monoclinic ordered BiSI0.75Cl0.25 (Cm) by PET-OMat-S+D3(BJ) (machine-learned potential) → heat of formation -0.7 eV/atom
orthorhombic intermetallic Y2Rh2Cu (Immm) by DFT (PBEsol) → near-Fermi-level density of states (DOS, window half-width ≈ 0.2 eV) 0.557 states/eV per atom, polycrystalline shear modulus in the Voigt-Reuss-Hill approximation 36.47 GPa, Young's modulus (Voigt–Reuss–Hill average) 99.40 GPa, ν_VRH 0.363, polycrystalline P-wave velocity 4.629 km s⁻¹, transverse acoustic velocity vT in polycrystalline form 2.147 km s⁻¹